Calculated properties

Crystal & System & Method & Remark & Shortest Ta–Ni interatomic distance [angstrom] & Shortest Ta–Al interatomic distance [angstrom] & Bader charge of the Ta solute [e] & GB expansion along the plane normal, referenced to the clean GB [angstrom] \\
\hline
Ta substituting for Al at the Σ9 (221)[1-10] symmetric tilt grain boundary in CsCl-type NiAl & 1.35 solute atoms per nm² & r²SCAN & a lower structure may exist & 2.48 & 2.72 & 0.97 & 0.01 \\